At the r2SCAN on r2SCAN+rVV10 geometries level, an O atom (in C4H13HfN2O; bonded to H and Hf; accepting 2 H bonds from O) of the adsorbed product of the step O-Hf(NMe2)3* + H2O → O-Hf(NMe2)2(OH)* + HNMe2 (earlier: Hf(NMe2)4 binds at O-H and loses NMe2 as HNMe2) on amorphous HfO2 with 6.7 OH per nm² (coverage 0.84 per nm²) (remark: one small patch, and a learned potential made the glass; the product may have lower forms) shows a Bader effective charge of oxygen in the ground state of -1.31 e, an atoms-in-molecules (AIM) charge on O with the core vacancy present and its charge counted of -0.88 e and a ΔN_Bader of the adsorbate (core-hole state minus ground state, overestimates charge transfer) of 0.19.